At the r2SCAN+D4 level, Cu3Ga3Se4Br4 (space group I222) shows a calculated energy band gap of 1.2 eV.

According to GW (G0W0@r2SCAN), Ag2AlBSe4 (space group I-4) has a calculated energy band gap of 2.6 eV.

According to r2SCAN+rVV10, gamma-MnS (space group P6_3mc) has a calculated energy band gap of 2.4 eV.

At the HSE06 level, TlSbSe2 (space group P6_3mc) shows a calculated energy band gap of 0.3 eV. In experiments on TlSbSe2 (monoclinic, P21), the band gap is 0.82 eV (single crystal).

At the DD-r2SCANH level, geikielite (MgTiO3) (space group R-3) shows a calculated energy band gap of 6.2 eV. As measured, MgTiO3 (R-3) has a band gap of 3.7 eV (298 K).

At the r²SCAN level, Ba2PtIrN2 (space group P4_2/mnm) shows a calculated energy band gap of 0.0 eV.

At the HSE06 level, NaGa(SeO3)2 (space group Pnma) shows a calculated energy band gap of 5.0 eV.

According to HSE06, K2TiO3 (space group Cmcm) has a calculated energy band gap of 5.2 eV.

At the HSE06 level, NaTlCl4 (space group P4/nbm) shows a calculated energy band gap of 3.4 eV.

At the HSE06 level, Cs3HgBr5 (space group I4/mcm) shows a calculated energy band gap of 3.5 eV.

At the HSE06 level, CaBrCl (space group Pmn2_1) shows a calculated energy band gap of 6.0 eV.

According to HSE06, RbOCN (space group Ima2) has a calculated energy band gap of 6.3 eV.